Q: What does r²SCAN give for MgNi₂P (space group Pnma)?
A: The abs(CQ) for Ni is 9.97 MHz, the highest-frequency Ni NQR line is 5.14 MHz, the main component Vzz of the EFG tensor at P is 1.70 ×10²¹ V/m² and the η of the EFG at P is 0.95.

Task: estimate the r2SCAN+U result for Na₂MnF₄ (space group Pbam).
Answer: abs(CQ) for Mn 25.3 MHz and highest-frequency Mn NQR line 6.86 MHz

Q: What does r2SCAN+rVV10 give for TlMgAlCl₆ (space group P312)?
A: The abs(CQ) for Cl is 18.4 MHz and the highest-frequency Cl NQR line is 10.3 MHz.

Q: What does r²SCAN give for LiBiMgF₆ (space group P3̄1c)?
A: The abs(CQ) for Bi is 66.1 MHz, the highest-frequency Bi NQR line is 11.0 MHz, the main component Vzz of the EFG tensor at Mg is 0.186 ×10²¹ V/m², the η of the EFG at Mg is 0.00, the abs(CQ) for Mg is 0.893 MHz and the highest-frequency Mg NQR line is 0.268 MHz.

Task: estimate the r2SCAN+rVV10 result for C₁₀H₁₆CoN₂O₄S₄ (space group P2₁/c).
Answer: abs(CQ) for Co 147 MHz and highest-frequency Co NQR line 30.1 MHz

Task: estimate the r2SCAN+U result for K₂Na₂NbW₃O₁₂ (space group Pmm2).
Answer: abs(CQ) for Na 0.177 MHz, highest-frequency Na NQR line 0.097 MHz, main component Vzz of the EFG tensor at Nb -5.30 ×10²¹ V/m², η of the EFG at Nb 0.06, abs(CQ) for Nb 41.0 MHz and highest-frequency Nb NQR line 6.83 MHz

Task: estimate the r2SCAN+rVV10 result for Na₃BaYb₂BiSb₂ (space group Amm2).
Answer: abs(CQ) for Bi 225 MHz, highest-frequency Bi NQR line 37.4 MHz, main component Vzz of the EFG tensor at Sb -3.08 ×10²¹ V/m², η of the EFG at Sb 0.17, abs(CQ) for Sb 40.5 MHz and highest-frequency Sb NQR line 12.1 MHz

Task: estimate the r²SCAN result for HfTiGe (space group I4/mmm).
Answer: abs(CQ) for Ti 10.5 MHz, highest-frequency Ti NQR line 2.22 MHz, main component Vzz of the EFG tensor at Ge -0.21 ×10²¹ V/m², η of the EFG at Ge 0.00, abs(CQ) for Ge 0.997 MHz and highest-frequency Ge NQR line 0.166 MHz

Q: What does r²SCAN give for MgCoRh₂N (space group P4/mmm)?
A: The abs(CQ) for Co is 40.3 MHz, the highest-frequency Co NQR line is 8.49 MHz, the main component Vzz of the EFG tensor at Rh is 4.54 ×10²¹ V/m², the η of the EFG at Rh is 0.23, the main component Vzz of the EFG tensor at N is -1.87 ×10²¹ V/m² and the η of the EFG at N is 0.28.

Task: estimate the r²SCAN result for BaPaTaO₆ (space group P3̄1c).
Answer: abs(CQ) for O 0.571 MHz and highest-frequency O NQR line 0.154 MHz

Task: estimate the r2SCAN+U result for CsSrNpBr₆ (space group P3̄1c).
Answer: abs(CQ) for Sr 8.75 MHz, highest-frequency Sr NQR line 1.46 MHz, main component Vzz of the EFG tensor at Br -5.92 ×10²¹ V/m², η of the EFG at Br 0.99, abs(CQ) for Br 44.2 MHz and highest-frequency Br NQR line 25.4 MHz

Task: estimate the r2SCAN+rVV10 result for ordered LiInTe₁.₅S₀.₅ (space group C2).
Answer: abs(CQ) for In 28.5 MHz, highest-frequency In NQR line 4.72 MHz, main component Vzz of the EFG tensor at S -9.72 ×10²¹ V/m², η of the EFG at S 0.86, abs(CQ) for S 16.3 MHz and highest-frequency S NQR line 9.10 MHz

Q: What does r2SCAN+rVV10 give for C26H22N2O10S2 (space group P-1)?
A: The abs(CQ) for S is 1.89 MHz and the highest-frequency S NQR line is 1.06 MHz.

Q: What does r²SCAN give for FeGeOS (space group Pca21)?
A: The abs(CQ) for S is 6.94 MHz and the highest-frequency S NQR line is 3.53 MHz.

Q: What does r2SCAN+rVV10 give for NaBeCl₃ (space group P1̄)?
A: The abs(CQ) for Be is 0.336 MHz and the highest-frequency Be NQR line is 0.189 MHz.

Q: What does r²SCAN give for Zr3Au4Ge2 (space group P-62m)?
A: The abs(CQ) for Ge is 31.6 MHz and the highest-frequency Ge NQR line is 5.26 MHz.